[GGA-PBE] MgZnO2 [P-4m2], +2% biaxial strain in the (001) plane: energy relative to the unstrained cell = 2.872 meV/atom, mean in-plane stress, positive in tension = 1.812 GPa
[Tersoff (force field)] GeSi9 [I-4], -2.4% biaxial strain in the (001) plane: energy relative to the unstrained cell = 10.58 meV/atom, mean in-plane stress, positive in tension = -3.528 GPa
[PET-OMat-S (machine-learned potential)] rhombohedral Ni₃In₂PBr [No. 160], -1% equibiaxial strain in (0001): energy relative to the unstrained cell = 1.337 meV/atom, mean in-plane stress, positive in tension = -1.305 GPa
[PET-OMat-S (machine-learned potential)] trigonal Na₃LiS₄ [No. 156], -2% equibiaxial strain in (0001): energy relative to the unstrained cell = 4.327 meV/atom, mean in-plane stress, positive in tension = -1.658 GPa
[PBE+D3(BJ)] rhombohedral In₂GaAl₂As₅ [No. 160], -3% (112̄0) biaxial strain, out-of-plane dimension fixed: energy relative to the unstrained cell = 22.98 meV/atom, mean in-plane stress, positive in tension = -5.174 GPa
[GGA-PBE] CdSiSeTe₂, sheet, in-plane uniaxial ε = +1%, ⊥ shortest lattice translation, other dimensions kept constant: energy relative to the unstrained cell = 0.365 meV/atom, uniaxial stress, positive in tension = 0.565 N/m
[PET-MAD-S 1.6 (machine-learned potential)] orthorhombic SnGeSi₂O₈ [No. 44], +0.5% uniaxial deformation along [010]: energy relative to the unstrained cell = 0.313 meV/atom, uniaxial stress, positive in tension = 2.160 GPa
[MACE-MPA-0 (machine-learned potential)] monoclinic CuZr [No. 8], +0.8% uniaxial deformation along [100]: energy relative to the unstrained cell = 0.172 meV/atom, uniaxial stress, positive in tension = 0.376 GPa